Calculated properties

Measurements on undoped ZnCu2SiSe4 (wurtz-stannite, Pmn21) find a band gap of 2.2 eV (300 K, indirect). We ran TASK on the Sb_Cu defect in ZnCu2SiSe4 in Pmn21, no. 31 (site fraction 1/8) and found that its calculated largest energy gap near the Fermi level is 1.133 eV and its calculated occupied-unoccupied gap is 1.133 eV.
We ran hybrid DFT (HSE06) on the (101) surface of Tl2MnCl2Br4 in I4/mmm (5.7 Å film) and found that its ⟨dNN⟩ is 2.572 Å, its slab thickness between the outermost nuclei is 2.895 Å and its min. internuclear distance is 2.267 Å.